DFT results

* alpha-quartz silicon dioxide in P3221, C_{O}-Ge_{Si}, charge 0, spin 1, about C1 symmetry, nucleus: O with 1 Si at 1.60 Å and 1 Ge at 1.74 Å, 2.93 Å from the atom with the most spin: PBEsol on HSE06 geometries ¹⁷O isotropic hyperfine coupling constant -5.04 MHz, A_dip(¹⁷O) (A∥ = A_iso + 2A_dip) -1.58 MHz, eQV_zz/h at the ¹⁷O nucleus -5.92 MHz, net spin within the atom's Voronoi cell 0.021 electrons